Computed values

## InP, phosphorus–phosphorus complex (P_In–P_In), defect charge 0, C1 point symmetry
HSE06 at r²SCAN's lattice results
remark: further local modes may be missing
mean distance from P to 2 P neighbours (for the defect's P with the shorter distance to its nearest P, 64-site cell, one k-point): 2.210 Å
mean distance from P to 3 P neighbours (for the defect's P with the longer distance to its nearest P, 64-site cell, one k-point): 2.278 Å